According to ωB97M-V//r2SCAN+rVV10, the reaction O-W(NtBu)2(NMe2)* + H2O → O-W(NtBu)2(OH)* + HNMe2 (co-reactant's ligand exchange; following O-H* + W(NtBu)2(NMe2)2 → O-W(NtBu)2(NMe2)* + HNMe2; the grafted W is bonded to one O and one OH of the surface) on amorphous InGaZnO4 with a surface OH concentration of 6.9 per nm² (periodic surface cell, 1.16 nm²) (remark: not checked against measurements; one patch of a glass that a learned potential made) has an adsorption energy before reaction (negative if bound) of -0.93 eV, a reaction energy (from the separated reactants to the separated products) of -0.43 eV, a reaction energy (from the separated reactants to the separated products, at the best site found) of -0.51 eV, a reaction energy (from the separated reactants to the adsorbed products, before desorption) of -0.48 eV and a desorption energy of the gaseous product of 0.05 eV.

According to DD-PBE0 on HSE06 geometries, a substitutional molybdenum impurity at the hafnium site (MoHf) in baddeleyite-type HfO2 (-3 charge state, S = 1/2, symmetry close to C1) (remark: this charge is never the stable one) has a net spin on all the Hf atoms of -0.11 electrons, a net spin on all the Mo atoms of 0.98 electrons and a net spin on all the O atoms of 0.12 electrons.